formula	case	functional	result
gaseous BCl2(hmds)	hmds: bis(trimethylsilyl)amido	PBE0-D3(BJ)	μ 2.79 D; energy of the highest occupied molecular orbital -7.57 eV; calculated ΔE_HOMO-LUMO 7.13 eV; ZPE 622.0 kJ mol⁻¹; standard-state entropy at 298 K 580 J/(mol K); harmonic wavenumber of the strongest infrared band 1339 cm⁻¹
gaseous TaF4(NHMe)	-	PBE0-D3(BJ)	μ 2.95 D; energy of the highest occupied molecular orbital -8.23 eV; calculated ΔE_HOMO-LUMO 6.09 eV; ZPE 166.4 kJ mol⁻¹; standard-state entropy at 298 K 407 J/(mol K); harmonic wavenumber of the strongest infrared band 645 cm⁻¹
gaseous ZrBr4	name: zirconium tetrabromide	ωB97M-V without VV10//ωB97X-D3(BJ)	dipole moment μ 0.00 D
gaseous W(SiCl3)F5	-	ωB97X-D3(BJ)	μ 0.58 D
gaseous WO(NH2)4	-	PBE0-D3(BJ)	μ 2.37 D; energy of the highest occupied molecular orbital -6.89 eV; calculated ΔE_HOMO-LUMO 5.19 eV; ZPE 281.3 kJ mol⁻¹; standard-state entropy at 298 K 388 J/(mol K); harmonic wavenumber of the strongest infrared band 396 cm⁻¹
gaseous InMe(dmae)	name: (2-dimethylaminoethoxo)(methyl)indium	ωB97M-V without VV10//ωB97X-D3(BJ)	dipole moment μ 4.54 D
gaseous NBr2	-	PBE0-D3(BJ)	μ 0.87 D; energy of the highest occupied molecular orbital -7.67 eV; calculated ΔE_HOMO-LUMO 4.11 eV; ZPE 8.6 kJ mol⁻¹; standard-state entropy at 298 K 295 J/(mol K); harmonic wavenumber of the strongest infrared band 649 cm⁻¹
gaseous EtCpH	EtCpH: 1-ethylcyclopentadiene	PBE0-D3(BJ)	molecular dipole moment 0.83 D; HOMO level -6.03 eV; calculated E_LUMO − E_HOMO 5.59 eV; zero-point energy 392.3 kJ mol⁻¹; Sm° (T = 298 K) 339 J/(mol K)
an isolated pair of neutral Co and Pd atoms	lowest electronic state found, positive if the Pd end is positive	scalar-relativistic r2SCAN	electric dipole moment at an internuclear distance of 0.3 Å 0.37 D; electric dipole moment at an internuclear distance of 0.35 Å 2.46 D; electric dipole moment at an internuclear distance of 0.4 Å 2.67 D; electric dipole moment at an internuclear distance of 0.45 Å 3.08 D; electric dipole moment at an internuclear distance of 0.5 Å 5.37 D; electric dipole moment at an internuclear distance of 0.6 Å 0.42 D
gaseous TeH(tBu)	-	PBE0-D3(BJ)	μ 1.63 D; energy of the highest occupied molecular orbital -6.00 eV; calculated ΔE_HOMO-LUMO 5.25 eV; ZPE 335.6 kJ mol⁻¹; standard-state entropy at 298 K 361 J/(mol K); harmonic wavenumber of the strongest infrared band 1179 cm⁻¹
isolated neutral Ge–In atom pair	lowest electronic state found, positive when In carries the partial positive charge	scalar-relativistic r2SCAN	electric dipole moment at an internuclear distance of 2.4 Å 1.19 D
gaseous PbBr2	name: lead dibromide	ωB97M-V without VV10//ωB97X-D3(BJ)	dipole moment μ 4.20 D
gaseous Ru(NH2)Cp(CO)2	-	ωB97X-D3(BJ)	μ 2.73 D
gaseous TiMeCl3	name: trichloro(methyl)titanium	ωB97M-V without VV10//ωB97X-D3(BJ)	dipole moment μ 1.58 D
gaseous SbCl3(NH3)	name: amminetrichloroantimony	ωB97M-V without VV10//ωB97X-D3(BJ)	dipole moment μ 5.91 D
isolated neutral Mn–Sn atom pair	lowest electronic state found, positive when Sn carries the partial positive charge	scalar-relativistic r2SCAN	electric dipole moment at an internuclear distance of 2.2 Å -2.27 D; electric dipole moment at an internuclear distance of 2.4 Å -2.48 D
gaseous Co(CH3O)Cp	-	ωB97X-D3(BJ)	μ 1.28 D
isolated neutral Co–Zr atom pair	lowest electronic state found, positive when Zr carries the partial positive charge	scalar-relativistic r2SCAN	electric dipole moment at an internuclear distance of 0.25 Å 1.77 D; electric dipole moment at an internuclear distance of 0.3 Å 5.15 D; electric dipole moment at an internuclear distance of 0.35 Å 4.30 D; electric dipole moment at an internuclear distance of 0.4 Å 2.66 D; electric dipole moment at an internuclear distance of 0.45 Å 1.56 D; electric dipole moment at an internuclear distance of 0.5 Å 0.93 D
gaseous GeF4(py)	py: pyridine	PBE0-D3(BJ)	μ 8.78 D; energy of the highest occupied molecular orbital -8.92 eV; calculated ΔE_HOMO-LUMO 6.57 eV; ZPE 266.8 kJ mol⁻¹; standard-state entropy at 298 K 439 J/(mol K); harmonic wavenumber of the strongest infrared band 728 cm⁻¹
gaseous Se(vinyl)Cl	-	PBE0-D3(BJ)	μ 1.62 D; energy of the highest occupied molecular orbital -6.51 eV; calculated ΔE_HOMO-LUMO 4.37 eV; ZPE 114.2 kJ mol⁻¹; standard-state entropy at 298 K 318 J/(mol K); harmonic wavenumber of the strongest infrared band 1664 cm⁻¹
an isolated pair of neutral O and Y atoms	lowest electronic state found, positive if the Y end is positive	scalar-relativistic r2SCAN	electric dipole moment at an internuclear distance of 1 Å -3.68 D; electric dipole moment at an internuclear distance of 1.1 Å -2.86 D; electric dipole moment at an internuclear distance of 1.2 Å -1.81 D; electric dipole moment at an internuclear distance of 1.3 Å -0.63 D; electric dipole moment at an internuclear distance of 1.4 Å 0.56 D; electric dipole moment at an internuclear distance of 1.5 Å 1.68 D
gaseous MoOI4	-	PBE0-D3(BJ)	molecular dipole moment 1.36 D; HOMO level -7.08 eV; calculated E_LUMO − E_HOMO 1.82 eV; zero-point energy 15.4 kJ mol⁻¹; Sm° (T = 298 K) 465 J/(mol K)
gaseous InCl2(OtBu)	name: (tert-butoxo)dichloroindium	ωB97M-V without VV10//ωB97X-D3(BJ)	dipole moment μ 2.58 D
gaseous GeMe4	-	PBE0-D3(BJ)	μ 0.00 D; energy of the highest occupied molecular orbital -8.04 eV; calculated ΔE_HOMO-LUMO 7.77 eV; ZPE 383.7 kJ mol⁻¹; standard-state entropy at 298 K 376 J/(mol K); harmonic wavenumber of the strongest infrared band 839 cm⁻¹
isolated neutral F–Cs atom pair	lowest electronic state found, positive when Cs carries the partial positive charge	scalar-relativistic r2SCAN	electric dipole moment at an internuclear distance of 1.8 Å 2.79 D; electric dipole moment at an internuclear distance of 2 Å 4.69 D
isolated neutral Ti–Hg atom pair	lowest electronic state found, positive when Hg carries the partial positive charge	scalar-relativistic r2SCAN	electric dipole moment at an internuclear distance of 0.3 Å 2.01 D; electric dipole moment at an internuclear distance of 0.35 Å 2.16 D; electric dipole moment at an internuclear distance of 0.4 Å -0.87 D; electric dipole moment at an internuclear distance of 0.45 Å -1.57 D; electric dipole moment at an internuclear distance of 0.5 Å -1.69 D; electric dipole moment at an internuclear distance of 0.6 Å -3.81 D
isolated neutral Mg–Mn atom pair	lowest electronic state found, positive when Mn carries the partial positive charge	scalar-relativistic r2SCAN	electric dipole moment at an internuclear distance of 0.45 Å 3.42 D; electric dipole moment at an internuclear distance of 0.5 Å 2.72 D; electric dipole moment at an internuclear distance of 0.6 Å 1.56 D; electric dipole moment at an internuclear distance of 0.7 Å 0.54 D; electric dipole moment at an internuclear distance of 0.8 Å -0.55 D; electric dipole moment at an internuclear distance of 0.9 Å -1.26 D
isolated neutral Ne–Cu atom pair	lowest electronic state found, positive when Cu carries the partial positive charge	scalar-relativistic r2SCAN	electric dipole moment at an internuclear distance of 0.15 Å -3.59 D; electric dipole moment at an internuclear distance of 0.2 Å -3.10 D; electric dipole moment at an internuclear distance of 0.25 Å -2.60 D; electric dipole moment at an internuclear distance of 0.3 Å 1.08 D; electric dipole moment at an internuclear distance of 0.35 Å 1.03 D; electric dipole moment at an internuclear distance of 0.4 Å 1.25 D
gaseous Al(C2H5)2(CH3O)	-	PBE0-D3(BJ)	molecular dipole moment 0.98 D; HOMO level -6.98 eV; calculated E_LUMO − E_HOMO 6.58 eV; zero-point energy 449.2 kJ mol⁻¹; Sm° (T = 298 K) 443 J/(mol K)
gaseous [CdH2]2	-	PBE0-D3(BJ)	μ 0.00 D; energy of the highest occupied molecular orbital -7.70 eV; calculated ΔE_HOMO-LUMO 6.03 eV; ZPE 61.9 kJ mol⁻¹; standard-state entropy at 298 K 320 J/(mol K); harmonic wavenumber of the strongest infrared band 563 cm⁻¹
gaseous InCl3(NH2Me)	-	PBE0-D3(BJ)	μ 6.14 D; energy of the highest occupied molecular orbital -8.69 eV; calculated ΔE_HOMO-LUMO 7.00 eV; ZPE 186.6 kJ mol⁻¹; standard-state entropy at 298 K 429 J/(mol K); harmonic wavenumber of the strongest infrared band 369 cm⁻¹
gaseous [YH3]2	-	PBE0-D3(BJ)	μ 0.00 D; energy of the highest occupied molecular orbital -7.02 eV; calculated ΔE_HOMO-LUMO 5.33 eV; ZPE 93.0 kJ mol⁻¹; standard-state entropy at 298 K 295 J/(mol K); harmonic wavenumber of the strongest infrared band 1413 cm⁻¹